the gas-phase ion-pair formation e⁻ + CoF4 → CoF3⁺ + F⁻ + e⁻ was studied in PBE0-D3(BJ)//ωB97X-D3(BJ) (remark: not checked against measurements; a ground state's spin is unsure), where its thermochemical threshold at 0 K equals 11.53 eV. Within r2SCAN-D4//ωB97X-D3(BJ), the gas-phase electron-impact dissociative ionization Ge(CF3) + e⁻ → CF3⁺ + Ge + 2e⁻ (remark: not checked against measurements; an atom's spin-orbit lowering may be too small) is found to have a thermochemical threshold at 0 K of 11.58 eV.